Simulation summary

K₂O₆IBr (R3m) / SevenNet-0 (machine-learned potential) (remark: doubtful: the cell and its end members may not have kept one structure) / mixing energy relative to KO₃Br and KO₃I in the R3m structure: 4.041 meV per atom